Computed values

I-42d CdSnAs2(110) on I-42d ZnSnAs2(110) was studied in r2SCAN+rVV10 (remark: not checked against measurements), where its valence-band offset (film minus the substrate) equals -0.09 eV and its conduction-band offset (film minus the substrate) equals -0.37 eV.